Simulation summary

| Formula | System | Theory | Remark | Result |
|---|---|---|---|---|
| amorphous InGaZnO4 | In atom (bonded to 5 O; 3.42 Å from the defect) at an O vacancy with one H 2.2 Å away (charge -1; as H on metal; the missing O was bonded to 1 Ga and 2 Zn; the metals nearest to the vacant site are Zn at 1.6 Å, Ga at 1.7 Å, Zn at 1.7 Å, Zn at 2.7 Å and Zn at 3.3 Å) | HSE06 on r²SCAN geometries | such values missed their lab check, which had only other elements; a learned potential made the glass; it may ionize in a larger cell; metals trap two of the electrons, and in HSE06 such forms are almost never as stable as charge +1 | C_Q(¹¹⁵In) -164 MHz |
| amorphous indium gallium oxide with an atomic In:Ga ratio of 1:1 | In atom (bonded to 5 O; to 6 O without the defect; 2.69 Å from the defect) at an O vacancy holding one H (charge +1; as H on metal; the missing O was bonded to 3 In and 1 Ga; nearest metals Ga at 1.9 Å, In at 2.3 Å, In at 2.6 Å, In at 2.7 Å and Ga at 3.6 Å) | HSE06 on r²SCAN geometries | such values missed their lab check, which had only other elements; a learned potential made the glass | C_Q(¹¹⁵In) -466 MHz |
| amorphous phase of In-Ga-Zn-O with 2:1:2 cation stoichiometry | In atom (bonded to 5 O; to 4 O without the defect; 2.67 Å from the defect) at two interstitial H from a split H2 (charge 0; as one H on metal and a hydroxyl; the metals nearest to either H are Zn at 1.6 Å, In at 2.7 Å, In at 2.8 Å, Zn at 2.8 Å and In at 3.1 Å) | DFT (r2SCAN) | such values missed their lab check, which had only other elements; a learned potential made the glass | C_Q(¹¹⁵In) -407 MHz; η$_Q$ 0.33 |
| amorphous indium gallium oxide with an atomic In:Ga ratio of 3:1 | In atom (neighbours O at 2.11, 2.16, 2.16, 2.20, 2.20 and 2.24 Å; nearest metal In at 3.17 Å; 2.71 Å from the defect) at interstitial H (charge +1; as a hydroxyl; nearest metals In at 2.5 Å, In at 2.7 Å, In at 2.9 Å, In at 3.0 Å and In at 3.1 Å) | HSE06 on r²SCAN geometries | such values missed their lab check, which had only other elements; a learned potential made the glass | C_Q(¹¹⁵In) -156 MHz; η$_Q$ 0.58 |